According to transition-state theory on RPBE//r²SCAN+rVV10, the etch step (*Si)(*SiF)2SiF + HF(g) → (*Si)(*SiF)SiF2 + *SiHF (HF breaking the Si-Si chain bond) on Si(110), with one F on each top Si atom (1.25 nm² cell) (remark: r2SCAN+rVV10 missed its lab check on barriers) has a decadic logarithm of the barrier-crossing frequency per vacant site in s⁻¹ from the gas at 1 Torr and 25 °C of -30.8, a decadic logarithm of the barrier-crossing frequency per vacant site in s⁻¹ from the gas at 1 Torr and 250 °C of -16.3 and a decadic logarithm of the barrier-crossing frequency per vacant site in s⁻¹ from the gas at 1 Torr and 600 °C of -8.5.